Compound & Symmetry & Case & Method & Remark & Volume [Å³/atom] \\
\hline
trigonal ordered In$_{0.5}$Ga$_{0.5}$S & P$\bar{3}$m1, #164 & - & DFT-LDA & - & 23 \\
rhombohedral RuCo & R$\bar{3}$m, #166 & - & DFT (PBEsol) & not the ground state & 12 \\
monoclinic ordered Hf$_{0.5}$Ti$_{0.5}$O$_{2}$ & Cm, #8 & uniaxial strain ε = -2% along [010] & DFT (PBE) & - & 13 \\
monoclinic GeSi$_{2}$N$_{4}$ & P2$_{1}$/m, #11 & uniaxial strain ε = +0.8% along [010] & DFT (PBEsol) & - & 11 \\